gallium zinc oxide (amorphous, 5 Ga per 1 Zn), Ga atom (bonded to 5 O; 3.66 Å from the defect) at an O vacancy holding two H (charge +2; as one H on metal and a hydroxyl; the missing O was bonded to 3 Ga; nearest metals Ga at 1.8 Å, Ga at 2.0 Å, Ga at 2.2 Å, Ga at 3.1 Å and Zn at 3.6 Å) by LAK on r2SCAN geometries (remark: such values missed their lab check; a learned potential made the glass) => ⁷¹Ga quadrupole coupling C_Q (eQV_zz/h) -18.6 MHz
amorphous phase of In-Ga-Zn-O with 1:3:2 cation stoichiometry, Ga atom (bonded to 4 O; 3.58 Å from the defect) at an O vacancy (charge +2; the missing O was bonded to 2 Ga; nearest metals Ga at 1.6 Å, Ga at 2.7 Å, Zn at 2.8 Å, Ga at 3.1 Å and In at 3.5 Å) by LAK on r2SCAN geometries (remark: such values missed their lab check; a learned potential made the glass; includes a lasting rearrangement of the glass) => ⁷¹Ga quadrupole coupling C_Q (eQV_zz/h) 24.5 MHz
amorphous In-Ga oxide (In:Ga = 1:5), Ga atom (bonded to 4 O; 3.29 Å from the defect) at interstitial H (charge +1; as a hydroxyl; nearest metals Ga at 2.4 Å, Ga at 2.5 Å, Ga at 2.6 Å, Ga at 2.8 Å and Ga at 3.1 Å) by LAK on r2SCAN geometries (remark: such values missed their lab check; a learned potential made the glass; includes a lasting rearrangement of the glass) => ⁷¹Ga quadrupole coupling C_Q (eQV_zz/h) -28.5 MHz
non-crystalline Ga2O3, Ga atom (bonded to 5 O at 1.87 to 2.09 Å) (the lower in coupling of 2 such), quenched structure 6, no defects by LAK on r2SCAN geometries (remark: such values missed their lab check; a learned potential made the glass) => ⁷¹Ga quadrupole coupling C_Q (eQV_zz/h) -27.2 MHz
gallium zinc oxide (amorphous, 2 Ga per 1 Zn), Ga atom (bonded to 4 O at 1.81 to 1.87 Å) (the 4th highest in coupling of 4 such), quenched structure 6, no defects by LAK on r2SCAN geometries (remark: such values missed their lab check; a learned potential made the glass) => ⁷¹Ga quadrupole coupling C_Q (eQV_zz/h) -14.8 MHz
amorphous phase of In-Ga-Zn-O with 1:4:1 cation stoichiometry, Ga atom (bonded to 4 O; 3.70 Å from the defect) at an O vacancy (charge +2; the missing O was bonded to 3 Ga; nearest metals Ga at 2.4 Å, Ga at 2.7 Å, Ga at 2.9 Å, Ga at 3.3 Å and Ga at 3.5 Å) by HSE06 on r2SCAN geometries (remark: such values missed their lab check; a learned potential made the glass; the sign means little, as η is near 1) => ⁷¹Ga quadrupole coupling C_Q (eQV_zz/h) -15.6 MHz
indium gallium oxide (amorphous, 1 In per 2 Ga), Ga atom (bonded to 4 O; 3.03 Å from the defect) at interstitial H (charge -1; as a hydroxyl; nearest metals Ga at 2.5 Å, In at 2.7 Å, Ga at 2.8 Å, Ga at 3.0 Å and In at 3.1 Å) by r2SCAN (remark: such values missed their lab check; a learned potential made the glass; metals trap two of the electrons, and in HSE06 such forms are almost never as stable as charge +1) => ⁷¹Ga quadrupole coupling C_Q (eQV_zz/h) 13.6 MHz, electric-field-gradient (EFG) asymmetry η 0.81
amorphous In-Ga-Zn oxide (In:Ga:Zn = 3:2:1), Ga atom (bonded to 4 O at 1.82 to 1.86 Å), defect-free, quenched sample 4 by r2SCAN with semicore states (remark: such values missed their lab check; a learned potential made the glass) => ⁷¹Ga quadrupole coupling C_Q (eQV_zz/h) -17.6 MHz
amorphous Ga-Zn oxide (Ga:Zn = 1:1), Ga atom (bonded to 4 O; 3.28 Å from the defect) at an O vacancy holding two H (charge +2; as one H on metal and a hydroxyl; the missing O was bonded to 2 Ga and 1 Zn; nearest metals Ga at 1.5 Å, Zn at 2.4 Å, Ga at 2.5 Å, Zn at 3.1 Å and Zn at 3.3 Å) by r2SCAN (remark: such values missed their lab check; a learned potential made the glass) => ⁷¹Ga quadrupole coupling C_Q (eQV_zz/h) 18.3 MHz, electric-field-gradient (EFG) asymmetry η 0.26